Q: What does DFT (r2SCAN) give for Na1 O6 Pa1 Sr1 Zr1 in P-1?
A: The volume is 14 Å³ per atom.

Task: estimate the an estimate of Ce³⁺'s light (r2SCAN+U ΔSCF and a learned potential's force constants) result for lutetium gallium garnet in Ia-3d.
Answer: estimated Stokes shift of Ce³⁺ 0.24 eV and estimated width of each of Ce³⁺'s two emission bands at 300 K 207 meV

Q: What does r2SCAN+U give for Cr1 O6 Sb2 in C2/c?
A: The volume is 11 Å³ per atom.

Task: estimate the r2SCAN+D4 result for Sc2ZrC2Bi2 in R3m.
Answer: barrier to sliding 1.08 meV/Å² and barrier to sliding, at the harder gap if there are two 1.08 meV/Å²

Task: estimate the r2SCAN+U result for Ca3FeAlSi3O12 in Ia-3.
Answer: density 3.72 g/cm³ and energy above competing phases 3 meV/atom

Task: estimate the r2SCAN+rVV10 result for Ga3AsSe3 in Pmm2.
Answer: shear modulus 28 GPa and Young's modulus 69 GPa

Q: What does hybrid DFT (HSE06) give for O8 Pb1 Sr1 W2 in I-4?
A: The calculated band gap is 4.8 eV.

Task: estimate the DFT (r2SCAN) result for C3 Nb2 Si2 Ta2 in P63/mmc.
Answer: mean surface energy of the equilibrium shape 1.49 J/m², share of the equilibrium shape on its main form of face 64 %, flatness of the equilibrium shape 1.04, elongation of the equilibrium shape 1, sphericity of the equilibrium shape 0.84 and formation energy of a 5 nm particle -0.331 eV per atom